Computed values

gas-phase dissociative electron attachment e⁻ + ZnEt(OEt) → Zn(OEt)⁻ + C2H5 by r2SCAN-D4//ωB97X-D3(BJ) (remark: not checked against measurements) -> thermochemical threshold energy at 0 K 1.12 eV
process InFBr2(g) + e⁻ → InBr2(g) + F⁺(g) + 2e⁻ by PBE0-D3(BJ)//ωB97X-D3(BJ) (remark: not checked against measurements) -> thermochemical threshold energy at 0 K 21.71 eV
gas-phase dissociative ionization e⁻ + SnCl4(SMe2) → SnCl3(SMe2)⁺ + Cl + 2 e⁻ by B2GP-PLYP-D3(BJ)//ωB97X-D3(BJ) (remark: not checked against measurements) -> thermochemical threshold energy at 0 K 10.04 eV
gas-phase DEA reaction InH2F + e⁻ → InHF⁻ + H by r2SCAN-D4//ωB97X-D3(BJ) (remark: not checked against measurements) -> thermochemical threshold energy at 0 K 0.92 eV